Calculated properties

## hexagonal lanthanum oxide [P-3m1], vanadium at the La position, net spin 1 μB at charge +1 and 2 μB at charge 0
HISS results
remark: this method missed its lab check
(+/0) defect level above the top of the valence band: 3.17 eV
donor ionization energy (+/0): 2.72 eV

## monoclinic Al<sub>3</sub>YN<sub>4</sub> [Cm], Pt at the Y position, an ordered alloy
r2SCAN with HSE06 band edges results
remark: spin-orbit coupling matters here, and is left out; less sure for a partly filled d or f shell; the host's gap may be too narrow
(−/2−) defect level above the top of the valence band: 2.99 eV
(−/2−) defect level below the bottom of the conduction band: 0.72 eV

## interstitial O in a non-crystalline In-Ga-Zn mixed oxide (In:Ga:Zn = 1:3:6 by moles of metal), at a site where it rests at charge 0 as a peroxide ion, with O bonded to Ga at 1.94 Å, Ga at 1.97 Å, Zn at 2.35 Å, and O bonded to Zn at 2.06 Å, Zn at 2.32 Å, Zn at 2.49 Å
r2SCAN meta-GGA results
remark: a learned potential made the glass; not checked against measurements, and a related check on crystals missed; a single hole may be bound too weakly; one site in one model; a lower form of another sort isn't counted; the holes would rather be in the valence band
(−/2−) defect level above the top of the valence band: -0.31 eV

## beta-Ga2O3 [C2/m], Au on Ga's site, on the Ga site with 6 O neighbours at a mean 2.00 Å, net spin 0 μB at charge +2 and 1 μB at charge +1
DD-r2SCAN results
(2+/+) defect level above the top of the valence band: 1.90 eV
(2+/+) defect level below the bottom of the conduction band: 3.64 eV

## excess Ir atom in non-crystalline Ta<sub>3</sub>N<sub>5</sub>, mean over cells' lowest sites
DD-PBE0 on r2SCAN geometries results
remark: not checked against measurements; a learned potential made the glass; charge or spin leaves the guest in some cells; a charge between them is left out, as it didn't stay on the guest
(+/−) defect level above the top of the valence band: 1.62 eV

## added indium atom in amorphous SiOₓ at x = 1.75, mean over cells' lowest sites
PBEsol on r2SCAN geometries results
remark: not checked against measurements; the glass is a bond-switching model; a charge between them is left out, as it didn't stay on the guest; inside a band
(3+/+) defect level above the top of the valence band: -0.06 eV

## β-Si3N4 [P63/m], B on Si's site next to C on N's site, on the N site with 3 Si neighbours at a mean 1.73 Å, net spin 0 μB at charge +2 and 1 μB at charge +1
DD-r2SCAN results
(2+/+) defect level above the top of the valence band: 0.55 eV
(2+/+) defect level below the bottom of the conduction band: 6.40 eV

## α-quartz silica [P3<sub>2</sub>21], oxygen divacancy, net spin 1 μB at charge +1 and 0 μB at charge 0, in a metastable form at charge 0
DD-r2SCAN results
remark: one charge is never the lowest (negative U)
(+/0) defect level above the top of the valence band: 7.14 eV
donor ionization energy (+/0): 3.44 eV

## BiSbTe3 [P2/m], Zr on Sb's site, an ordered alloy
HSE06 + a hydrogenic model with r2SCAN's band mass results
remark: an unsure finite-size correction; spin-orbit coupling matters here, and is left out; less sure for a partly filled d or f shell; this method missed its lab check
(+/0) defect level above the top of the valence band: 0.63 eV
donor ionization energy (+/0): 0.00 eV

## HZO (HfZrO<sub>4</sub>) [P-1], Ta interstitial, an ordered alloy
DD-RSH-CAM results
remark: a lower state may be missing; spin-orbit coupling matters here, and is left out; less sure for a partly filled d or f shell; a charge may not be stable; this method missed its lab check
(+/0) defect level above the top of the valence band: 5.36 eV
donor ionization energy (+/0): 1.17 eV
acceptor ionization energy (0/−): 5.59 eV
(0/−) defect level below the bottom of the conduction band: 0.93 eV

## cubic AlGa<sub>3</sub>P<sub>4</sub> [P-43m], Zn at the Al position, an ordered alloy
DD-RSH-CAM + a hydrogenic model with r2SCAN's band mass results
remark: this method missed its lab check
acceptor ionization energy (0/−): 0.08 eV
(0/−) defect level below the bottom of the conduction band: 2.30 eV

## cubic yttrium oxide [Ia-3], Co at the Y position, on the Y site with 6 O neighbours at a mean 2.28 Å, net spin 4 μB at charge 0 and 3 μB at charge -1
r2SCAN meta-GGA results
remark: this method missed its lab check
acceptor ionization energy (0/−): 1.77 eV
(0/−) defect level below the bottom of the conduction band: 2.90 eV

## ZB gallium arsenide, Ga on the As site neighboring an As vacancy defect, in its lowest form at each charge
DD-r2SCAN results
acceptor ionization energy (0/−): 0.51 eV
pressure coefficient of ε(0/-1) − E<sub>V</sub>: 13 meV/GPa
pressure coefficient of the (0/-1) transition level relative to the conduction band, as depth below the CBM: 101 meV/GPa

## zinc-blende indium phosphide [F-43m], Re at the In position, net spin 1 μB at charge +1 and 0 μB at charge 0
DD-r2SCAN results
(+/0) defect level above the top of the valence band: 0.60 eV
donor ionization energy (+/0): 0.87 eV

## α-alumina, Ge at the Al position neighboring N at the O position, in its lowest form at each charge
DD-r2SCAN results
remark: the pair may not be bound; its two charges lie on unlike sites or axes; not checked against measurements
(0/2−) defect level above the top of the valence band: 7.85 eV
pressure coefficient of ε(0/-2) − E<sub>V</sub>: 40 meV/GPa
pressure coefficient of the (0/-2) transition level relative to the conduction band, as depth below the CBM: 10 meV/GPa

## 4H-silicon carbide [P6<sub>3</sub>mc], B at the C position neighboring Be at the Si position, in its lowest form at each charge
HSE06 hybrid DFT results
remark: the pair may not be bound; not checked against measurements
(2−/3−) defect level above the top of the valence band: 3.06 eV
pressure coefficient of ε(-2/-3) − E<sub>V</sub>: 4 meV/GPa
pressure coefficient of the (-2/-3) transition level relative to the conduction band, as depth below the CBM: -2 meV/GPa

## excess Ti atom in non-crystalline AlN, mean over cells' lowest sites
PBEsol on r2SCAN geometries results
remark: not checked against measurements; a learned potential made the glass; an electronic state is unsure
(2+/+) defect level above the top of the valence band: 1.18 eV

## ferroelectric lithium tantalate, Ag at the Li position
DD-RSH-CAM results
remark: less sure for a partly filled d or f shell
(4+/3+) defect level above the top of the valence band: 1.12 eV
(4+/3+) defect level below the bottom of the conduction band: 5.42 eV
(3+/2+) defect level above the top of the valence band: 1.48 eV
(3+/2+) defect level below the bottom of the conduction band: 5.06 eV

## rutile titanium dioxide, Ti vacancy defect, net spin 2 μB at charge 0 and 1 μB at charge -1
r2SCAN meta-GGA results
remark: one charge is never the lowest (negative U); depends on the cell's size; this method missed its lab check
acceptor ionization energy (0/−): 0.65 eV
(0/−) defect level below the bottom of the conduction band: 1.57 eV

## tetragonal SrTiO3 [I4/mcm], Re on Ti's site, net spin 1 μB at charge +2 and 2 μB at charge +1
HISS results
remark: depends on the cell's size; may include a distortion of the host itself; this method missed its lab check
(2+/+) defect level above the top of the valence band: 2.60 eV
(2+/+) defect level below the bottom of the conduction band: 1.46 eV

## rutile GeO2 [P42/mnm], Sc on Ge's site, in its lowest form at each charge
DD-r2SCAN results
remark: not checked against measurements
acceptor ionization energy (0/−): 0.87 eV
pressure coefficient of ε(0/-1) − E<sub>V</sub>: -5 meV/GPa
pressure coefficient of the (0/-1) transition level relative to the conduction band, as depth below the CBM: 57 meV/GPa

## hafnon (hafnium silicate), Mn at the Hf position, net spin 3 μB at charge 0 and 4 μB at charge -1
HISS results
remark: this method missed its lab check
acceptor ionization energy (0/−): 1.45 eV
(0/−) defect level below the bottom of the conduction band: 6.75 eV

## cubic cadmium telluride, Re at the Cd position
G₀W₀@r2SCAN + r2SCAN+rVV10 relaxation energies results
remark: spin-orbit coupling matters here, and is left out; less sure for a partly filled d or f shell; not converged with the cell's size; not checked against measurements
(2+/+) defect level above the top of the valence band: 0.47 eV

## normal spinel magnesium aluminate, Zr at the Mg position
DD-RSH-CAM results
remark: less sure for a partly filled d or f shell; the host's gap may be too wide
(2+/+) defect level above the top of the valence band: 6.58 eV
(2+/+) defect level below the bottom of the conduction band: 2.65 eV
(+/0) defect level above the top of the valence band: 7.81 eV
donor ionization energy (+/0): 1.42 eV

## HfO2 [Pca21], C on O's site, on the O site with 4 Hf neighbours at a mean 2.18 Å, net spin 0 μB at charge +2 and 1 μB at charge +1, in a metastable form at charge +2
DD-r2SCAN results
(2+/+) defect level above the top of the valence band: 2.97 eV
(2+/+) defect level below the bottom of the conduction band: 3.90 eV

## orthorhombic tantalum(V) nitride (Ta<sub>3</sub>N<sub>5</sub>) [Cmcm], Pd at the Ta position, on the 4c site with 6 N neighbours at a mean 2.08 Å
r2SCAN with HSE06 band edges results
remark: a lower state may be missing; less sure for a partly filled d or f shell
(−/2−) defect level above the top of the valence band: 1.40 eV
(−/2−) defect level below the bottom of the conduction band: 0.87 eV
(2−/3−) defect level above the top of the valence band: 1.67 eV
(2−/3−) defect level below the bottom of the conduction band: 0.60 eV

## B-niobium pentoxide, Zn at the Nb position
G₀W₀@r2SCAN + r2SCAN relaxation energies results
remark: the host's gap is unsure; the carriers probably lie mostly on the host's atoms; a doubtful quasiparticle; not converged with the cell's size; not checked against measurements
(3+/2+) defect level above the top of the valence band: 0.41 eV
(2+/+) defect level above the top of the valence band: 0.39 eV

## excess Ga atom in non-crystalline Y<sub>2</sub>O<sub>3</sub>, mean over cells' lowest sites
HSE06 on r2SCAN geometries results
remark: not checked against measurements; a learned potential made the glass
(+/0) defect level above the top of the valence band: 4.33 eV

## interstitial O in a non-crystalline In-Ga-Zn mixed oxide (In:Ga:Zn = 3:1:1 by moles of metal), at a site where it rests at charge 0 as a peroxide ion, with O bonded to In at 2.23 Å, In at 2.26 Å, and O bonded to In at 2.08 Å, Ga at 2.14 Å
r2SCAN meta-GGA results
remark: a learned potential made the glass; not checked against measurements, and a related check on crystals missed; one site in one model; includes a lasting rearrangement of the glass
(0/2−) defect level above the top of the valence band: 0.96 eV

## an extra W atom in amorphous GeSe, mean over cells' lowest sites
r2SCAN+rVV10 on r2SCAN geometries results
remark: not checked against measurements; a learned potential made the glass
(3+/+) defect level above the top of the valence band: 0.10 eV
(+/0) defect level above the top of the valence band: 0.40 eV

## an extra Co atom in amorphous TiSi2O6, mean over cells' lowest sites
r2SCAN meta-GGA results
remark: not checked against measurements; a learned potential made the glass; charge or spin leaves the guest in some cells; an electronic state is unsure
acceptor ionization energy (0/−): 3.68 eV

## wurtzite BeO [P63mc], Sc on Be's site
r2SCAN with HSE06 band edges results
remark: less sure for a partly filled d or f shell; the host's gap may be too narrow; this method missed its lab check
(+/0) defect level above the top of the valence band: 6.99 eV
donor ionization energy (+/0): 2.58 eV
acceptor ionization energy (0/−): 8.53 eV
(0/−) defect level below the bottom of the conduction band: 1.04 eV